gas-phase reaction MoF6 + Si(NH2)4 → Mo(NHSi(NH2)3)F5 + HF, second reactant: a molecular model of an amino group; surface modeled: silicon nitride
functional: ωB97X-D3(BJ)
R_Mo–F (reacting bond in reactant 1): 1.82 Å
Mayer bond order of the first reactant's reacting molybdenum–fluorine bond: 0.97
atomic charge of Mo in the first reactant from Hirshfeld population analysis: 1.15 e
length of the reacting H–N bond in the second reactant: 1.01 Å
MBO of the reacting H–N bond in reactant 2: 0.95

EtOH adsorbed on bare bixbyite Y2O3(111), coverage 0.52 per nm², intact
functional: r2SCAN+rVV10
remark: at best metastable, as a reacted form is lower in r2SCAN+rVV10
adsorption-induced deformation energy of the surface: 0.15 eV
ΔE_def of the adsorbate: 0.17 eV
interaction energy of the strained adsorbate and surface in the distortion/interaction analysis: -1.64 eV
nonlocal vdW term of the adsorption energy: -0.21 eV

oxidative-addition intermediate for Mo(CO)5(g) + SiH4(g) → MoH(SiH3)(CO)5(g), total spin 0, having both the existing and the new bonds
functional: ωB97M-V//ωB97X-D3(BJ)
remark: not checked against measurements
enthalpy at 298 K with respect to the infinitely separated reactants: -80.2 kJ mol⁻¹

Hf-substitutional S in freestanding ML 1T-HfS2
functional: HSE06
remark: not checked against measurements
formation energy when neutral (from α-S and hcp Hf): 7.19 eV
ΔEf, neutral charge state, Hf-rich conditions: 9.84 eV
ΔEf, neutral charge state, S-rich conditions: 1.87 eV

amorphous In-Ga-Zn-O (In:Ga:Zn = 1:1:2), O atom (bonded to 1 In, 1 Ga and 2 Zn; 3.13 Å from the defect) at interstitial H (charge +1; as a hydroxyl; nearest metals Zn at 2.3 Å, Ga at 2.4 Å, Ga at 2.7 Å, Zn at 2.9 Å and Zn at 3.1 Å)
functional: HSE06 on r2SCAN geometries
remark: such values missed their lab check; a learned potential made the glass; includes a lasting rearrangement of the glass
¹⁷O quadrupolar coupling constant C_Q: -2.38 MHz

wurtzite OZn in P6_3mc, point defect Sb_{Zn}, atoms exchanged with reservoirs of the pure elements
functional: rev-vdW-DF2 with HSE06 band edges
remark: not checked against measurements
ΔHf (EF = E_VBM + Eg/2): 1.24 eV
preferred defect charge q with the electron chemical potential at mid-gap: 1 e

a-InGaZnO4 (cooling rate 3 K/ps), O atom (bonded to 2 In, 1 Ga and 1 Zn; 3.63 Å from the defect) at an O vacancy (charge 0; the missing O was bonded to 1 In and 2 Ga; nearest metals Ga at 1.7 Å, In at 1.9 Å, Ga at 2.4 Å, In at 3.3 Å and Ga at 3.4 Å)
functional: r²SCAN
remark: not checked against measurements; a learned potential made the glass; with the core hole its sign may differ
O 1s XPS binding energy shift (initial-state approximation) referenced to the mean of all O sites in the defect-free film: 0.52 eV
initial-state contribution to the O 1s binding energy shift, referenced to the same atom with no defect present: -0.17 eV

O vacancy at the 180° domain wall on (010) in polar orthorhombic (Pca2₁) ZrO2, locally Pbca, tetragonal mode reversed, no shift of the polar layers, q = +2, 3-coordinate O site, defect at (0.25, 0.75, 0.25) in the nonpolar parent cell, 54 Å² of wall per defect
functional: PBEsol on r2SCAN+rVV10 geometries
remark: not checked against measurements; uncorrected for its images' field, which can attract the wall
defect–domain-wall binding energy (positive = attractive): -0.001 eV
energy difference between the two domains (absolute value): 0.001 eV